r2SCAN run on KNaSr4Ti4Ta2N12 in P4/nmm finished: Wulff shape flatness = 5.51, weighted surface energy of the Wulff shape = 0.49 J m-2, formation energy ΔEf for a 5 nm crystallite = -1.314 eV per atom, degree of sphericity of the equilibrium crystal habit = 0.58